Compound	Symmetry	Theory	Result	lab value
V5K3O10	P1	DFT-PBE	calculated electronic band gap 0.0 eV	-
quadruple perovskite Cr4Mn3LaO12	-	DFT-HSE06	mean atomic volume 10 A^3/atom	-
SrSiO3	P-1	DFT-r2SCAN	enthalpy of formation -3.3 eV atom⁻¹	SrSiO3 (C2/c): formation enthalpy = -1633.9 kJ/mol (298 K)
TiLiO2	Fd-3m	DFT-r2SCAN	enthalpy of formation -2.8 eV atom⁻¹	-
AlPt2Br7	P-1	r²SCAN+D4	ρ 5.24 g/cc; energy relative to the most stable decomposition products 46 meV/atom	-
Li4RbF5	Cmcm	r²SCAN0	calculated smallest direct band-gap energy Eg,dir 10.16 eV; ρ 3.30 g/cc; energy relative to the most stable decomposition products 34 meV/atom	-
GaSb-I	-	DFT-PBE	magnetization M 0.0 μB/atom	-
rhombohedral GaF3	-	r²SCAN+U	shear modulus μ 50.7 GPa; Young's modulus 109 GPa	-
La2RhIr	Amm2	DFT-r2SCAN	ρ 10.01 g/cc; cohesion energy 5.86 eV atom⁻¹; density of states at the Fermi level 0.26 per eV per atom	-
Eu3(BO3)(PO4)	R3m	r²SCAN+rVV10	mean atomic volume 13 A^3/atom	-
CsTl3F4	Cm	G0W0 from r²SCAN (with r²SCAN's spin-orbit coupling added)	smallest direct bandgap in single-shot GW (G₀W₀) with spin–orbit effects 5.04 eV; calculated G0W0+SOC direct–fundamental gap difference 0.00 eV	-
NaSbSe2	Fd-3m	DFT-HSE06	calculated electronic band gap 1.5 eV	NaSbSe2 (Fm-3m): band gap = 1.3 eV (298 K, approximate)